According to one-shot HSE06 on r²SCAN+rVV10 orbitals and geometries, a free-standing ZrO2 slab (parent phase: polar orthorhombic Pca21, orientation: (100), cation layers: 6) (polar axis c, with 2 HCl taken up on each face per 26 Å² cell) (remark: not checked against measurements) has a specific surface energy (mean of both faces, relative to the crystal and free HCl at 0 K) of -0.01 J m-2, an excess energy over the bulk monoclinic (P21/c) polymorph and free HCl molecules at 0 K of 59.9 meV per cation, a bulk energy difference ΔE, parent phase minus monoclinic (P21/c) phase of 62.4 meV per cation and an adsorption energy per HCl relative to the bare film (negative if favorable) of -1.110 eV.
At the PBEsol on r²SCAN+rVV10 geometries level, a free-standing HfO2 slab (parent phase: polar orthorhombic Pca21, orientation: (100), cation layers: 4) (polar axis c, bare) (remark: not checked against measurements) shows a specific surface energy (mean of both faces) of 1.60 J m-2, an E − E(bulk monoclinic P21/c) of 689.2 meV per cation, a bulk energy difference ΔE, parent phase minus monoclinic (P21/c) phase of 60.0 meV per cation and a magnitude of the vacuum potential step across the slab of 0.00 eV.
At the PBEsol on r²SCAN+rVV10 geometries level, a free-standing (110) film of 6 cation layers cut from tetragonal (P42/nmc) Hf0.5Zr0.5O2 (indexed on a 3.6 × 3.6 × 5.2 Å cell, Hf and Zr in alternate planes, at +3% biaxial strain, bare, held to its symmetry) (remark: not checked against measurements; keeps its phase only while its symmetry is held) shows a specific surface energy (mean of both faces, relative to the equally strained crystal) of 2.03 J m-2, an E_rel (ref. bulk m-phase, P21/c, at zero strain) of 773.4 meV per cation and a magnitude of the vacuum potential step across the slab of 0.00 eV.